Simulation summary

Q: What does r2SCAN+rVV10 give for a free-standing (-101) film of 8 cation layers cut from monoclinic (P21/c) HfO2 (at -1.5% biaxial strain, bare) (remark: not checked against measurements)?
A: The in-plane stress along the cell's 5.11 Å edge (of the equally strained bulk crystal, positive if tensile) is -5.49 GPa, the in-plane stress perpendicular to the cell's 5.11 Å edge (of the equally strained bulk crystal, positive if tensile) is -6.01 GPa, the in-plane shear stress magnitude along the cell's 5.11 Å edge (of the equally strained bulk crystal) is 0.03 GPa, the surface stress along the cell's 5.11 Å edge (positive if tensile) is 0.98 N/m, the surface stress perpendicular to the cell's 5.11 Å edge (positive if tensile) is 5.87 N/m and the magnitude of the shear surface stress along the cell's 5.11 Å edge is 0.00 N/m.

Task: estimate the r²SCAN result for an O interstitial (O_i) in c-boron nitride (charge -2).
Answer: distance from O to B (the 4 nearest B) 1.48 Å, stretching force constant between O and B (the 4 nearest B) 7.8 eV/Å², distance from O to N (the 6 nearest N) 2.01 Å and stretching force constant between O and N (the 6 nearest N) 20.5 eV/Å²